DFT results

When Ni₈CO in P4/mmm (+2% uniaxial strain along [001]) is calculated with PBEsol, the a is 3.682 Å, the unit-cell parameter c is 7.530 Å, the crystal density is 8.095 g/cm3, the mean nearest-neighbor separation is 1.984 Å, the shortest center-to-vertex distance in the C coordination polyhedron is 1.809 Å and the longest C bond length in the first coordination shell is 1.841 Å.
When MgZn₇S₆Se₂ in P3m1 (+1.5% biaxial strain in the (0001) plane) is calculated with PBEsol, the electron band mass is 0.15 mₑ.
We ran PBEsol on V₃GeN in Cmcm (at 2.5 GPa) and found that its DOS near E_F (about ±0.2 eV) is 0.749 states/eV per atom.
We ran GFN1-xTB (tight binding) on ordered Sn₀.₇Si₀.₃ in R3m (remark: without LO-TO splitting) and found that its ω_max(Γ) is 476 cm-1.